Calculated properties

| Compound | Case | Theory | Remark | Activation energy from the adsorbed state [eV] | Transition-state energy relative to the separated reactants [eV] | Activation energy of the reverse reaction starting from the adsorbed products [eV] |
|---|---|---|---|---|---|---|
| α-quartz SiO2(10-10) with 7.6 vicinal silanols per 100 Å² | etch step (*O)2Si(OH)2 + H2O(g) + H2O(g) → (*O)Si(OH)3 + *OH + H2O(g) (H2O breaking the Si-O back bond, with a second H2O as the proton's relay; once the site has reacted with 1 H2O), cell area 1.31 nm² | HSE06-D3(BJ)//r2SCAN+rVV10 | r2SCAN+rVV10 missed its lab check on barriers; a higher saddle may lie on the way | 1.83 | 0.50 | 0.65 |